Computed values

When hexagonal Lu3NiGa5 (#189) is calculated with r²SCAN, the position of the reflectivity dip is 480 nm and the R at the reflectance dip is 49 %.

When hexagonal KEuP3O9 (#188) is calculated with r²SCAN, the local magnetic moment on Eu is 6.77 Bohr magnetons.

When LaAuO2 (R-3m) is calculated with HSE06, the computed bandgap energy is 3.72 eV.

We ran r²SCAN+U on monoclinic YCoF6 (#5) and found that its average spin moment per Co atom including induced moments is 4 Bohr magnetons.

We ran r²SCAN on tetragonal Ca2Ag3Ga4Al (#115) and found that its main component Vzz of the EFG tensor at Ca is 1.41 ×10²¹ V/m², its Ca quadrupolar asymmetry parameter ηQ is 0.13, its magnitude of the Ca quadrupole coupling constant is 1.39 MHz, its highest nuclear quadrupole resonance frequency of calcium is 0.297 MHz, its main component Vzz of the EFG tensor at Al is -0.87 ×10²¹ V/m² and its Al quadrupolar asymmetry parameter ηQ is 0.00.

When cubic AgBi5S8 (#216) is calculated with r²SCAN+rVV10 shifted to the HSE06 gap, the α at 589 nm (direct transitions only) is 0.00 per μm and the η_max of an ideal 0.5 μm thick solar cell (direct transitions only) is 16.7 %.

When CsTl2U3Se8 (Cm) is calculated with r²SCAN+rVV10, the Cs 5p PDOS per atom integrated over occupied states is 6.0, the band center ε_5p − EF of occupied Cs states is -8.55 eV, the Tl 6s PDOS per atom integrated over occupied states is 1.9, the band center ε_6s − EF of occupied Tl states is -4.89 eV, the Tl 6p PDOS per atom integrated over occupied states is 1.0 and the U 6d PDOS per atom integrated over occupied states is 2.4.

We ran r²SCAN+SOC on K3Mg2Br7 (Cmmm) and found that its SOC-induced valence-band spin splitting is 0.00 meV, its coefficient α of the SOC-induced valence-band spin splitting is 0.00 eV Å, its energy separation of the spin-split conduction bands is 0.00 meV and its spin-splitting strength α in the conduction band is 0.00 eV Å.

When SrPd4Sn2 (P42/mnm) is calculated with r²SCAN, the mean Bader atomic volume of strontium is 18.5 Å^3, the mean Bader atomic volume of palladium is 20.1 Å^3 and the mean Bader atomic volume of tin is 20.9 Å^3.

When KTP-type NaTiO(PO4) is calculated with HSE06, the computed Eg^dir is 5.04 eV and the computed band gap with SOC is 5.03 eV.

When triclinic PbCuAsO4 (#2) is calculated with r²SCAN shifted to the HSE06 gap, the long-wavelength index of refraction is 2.02, the optical permittivity ε_opt is 4.07, the index of refraction at 589 nm is 2.08, the long-wavelength refractive-index anisotropy is 0.082, the optical anisotropy Δn (589 nm) is 0.107 and the constringence is 20.

We ran r²SCAN on V2W5Cr (Pbam) and found that its electronic density of states at the Fermi level N(EF) is 0.37 per eV per atom.